Formula & Space group & Functional & Formation energy [eV atom⁻¹] \\
\hline
monoclinic AuPtCa$_3$ & P2$_1$/c, no. 14 & DFT (r2SCAN) & -0.8 \\
tetragonal VTi$_3$Sr$_4$O$_{12}$ & I4/mmm, no. 139 & r2SCAN+U & -3.3 \\